First-principles data

crystal, symmetry, system, method, remark, substitution energy [eV]
TiWAl6, "C2/m, No. 12", "Sn_Al center (next to 8 Al, 1 Ti and 3 W), substitution level 1/18", PET-OMat-S (machine-learned potential), -, 1.37
Ta2NbIr, "Fm-3m, No. 225", "Hf_Nb center, substitution level 1/8", PET-MAD-S 1.6 (machine-learned potential), -, 0.74
Li5NCl2, "R-3m, No. 166", "C_N center, substitution level 1/4", SCAN, doubtful: it includes the strain energy of another functional's geometry, 4.07
Al2AsSb, P-4m2, "P substituting for Sb, 1 in 8", PET-OMat-S (machine-learned potential), -, -0.95
GeSi4C, "P3m1, No. 156", "Al_Ge center, substitution level 1/4", PBEsol, -, 0.07
Ba3Sr3P4O16, "C2/m, No. 12", "Cl_O center (site 1 of 6), substitution level 1/16", PBE, doubtful: it includes the strain energy of another functional's geometry, 4.14
Sb4Se3Te3, "P-1, No. 2", "Si_Sb center (site 1 of 2), substitution level 1/12", r²SCAN+rVV10+SOC, doubtful: it includes the strain energy of another functional's geometry, 0.74
HfZrCN, R3m, "B substituting for C, 1 in 7", MACE-MPA-0 (machine-learned potential), -, 1.14
In5Ga2P7, "Cm, No. 8", "Pb_In center (site 3 of 3), substitution level 1/10", PBE, -, 1.42
TiNb2MoSi8, "C222, No. 21", "Ge_Si center (next to 1 Mo, 3 Nb, 9 Si and 1 Ti), substitution level 1/16", PBEsol, -, 0.46
H2FeSO5, "C2/c, No. 15", "N_O center (4-fold site), substitution level 1/20", LDA, -, 2.36
molybdenum sulfoselenide (MoSeS), "P-3m1, No. 164", "As_S center (site 1 of 2), substitution level 1/12", PET-OMat-S+D3(BJ) (machine-learned potential), -, 1.60
WMoTeSe3, "P1, No. 1", "Sb_Se center (site 3 of 6), substitution level 1/12", MACE-MPA-0 (machine-learned potential), doubtful: it includes the strain energy of another functional's geometry, 1.51
layered hexagonal aluminium nitride, "P63/mmc, No. 194", "Ge_Al center, substitution level 1/16", PBE+D3, doubtful: it includes the strain energy of another functional's geometry, 5.21
WMoN2, "P-3m1, No. 164", "Hf_W center, substitution level 1/9", PBE, doubtful: it includes the strain energy of another functional's geometry, -2.52
SrB6, Pm-3m, "Na substituting for Sr, 1 in 8", PBEsol, doubtful, 2.85
hafnium titanate (HfTiO4), "Pmc21, No. 26", "In_Ti center, substitution level 1/4", SevenNet-l3i5 (machine-learned potential), -, 5.95
γ-gallium monoselenide, "R3m, No. 160", "Bi_Se center (site 2 of 2), substitution level 1/14", r²SCAN+D3(BJ), -, 2.33
Sn2S3Se, "Imm2, No. 44", "As_Se center, substitution level 1/4", revPBE, doubtful: it includes the strain energy of another functional's geometry, 1.46
moissanite-6H (carborundum), -, "N_C center (site 2 of 3), substitution level 1/24", WC, doubtful: it includes the strain energy of another functional's geometry, -0.76
GaSc3N4, "Pmm2, No. 25", "Cd_Ga center, substitution level 1/4", rSCAN, doubtful: it includes the strain energy of another functional's geometry, 2.14
LaCu2Si2, "I4/mmm, No. 139", "Zn_Cu center, substitution level 1/10", PBE, -, 0.17
NaAu2, "Fd-3m, No. 227", "Cd_Na center, substitution level 1/8", PBEsol, doubtful: it includes the strain energy of another functional's geometry, 0.59
Hf2SSeTe2, "P3m1, No. 156", "Cl_S center, substitution level 1/4", PBE+D3(BJ), -, -0.08